BiSb3Te3S3 [Cm] was studied in the single-layer tool (HSE06, on r²SCAN+rVV10's structure), where its band gap of a free layer in HSE06 equals 1.29 eV.
Within the single-layer tool (HSE06, on r²SCAN+rVV10's structure), gallium sesquisulfide (Ga<sub>2</sub>S<sub>3</sub>) [R-3m] is found to have a band gap of a free layer in HSE06 of 1.32 eV.
orthorhombic palladium disulfide was studied in the single-layer tool (HSE06, on r²SCAN+rVV10's structure), where its band gap of a free layer in HSE06 equals 2.25 eV.
Within the single-layer tool (HSE06, on r²SCAN+rVV10's structure), BiSb3O4Br4 [Amm2] is found to have a band gap of a free layer in HSE06 of 2.64 eV.